Simulation summary

In₂PtY₆ in #189, Hf-for-Y substitution (14-fold site), 1 in 18 by r2SCAN -> average DOS within approximately ±0.4 eV of the Fermi level 1.186 states/eV per atom
IrYO₅ in #15, S-for-O substitution (site 1 of 3), 1 in 20 by MS-B86bl -> average DOS within approximately ±0.4 eV of the Fermi level 0.595 states/eV per atom
TaWS3Se in P1, In substituting for Ta (next to 6 S), 1 in 4 by HSE06+D3(BJ) (remark: doubtful: the cells may differ in a second way, such as a distortion that only some of them made, so their differences needn't come from the stated change) -> average DOS within approximately ±0.4 eV of the Fermi level 0.237 states/eV per atom
Al₈Rh₂Ir in #1 by PBEsol -> average DOS within approximately ±0.4 eV of the Fermi level 0.329 states/eV per atom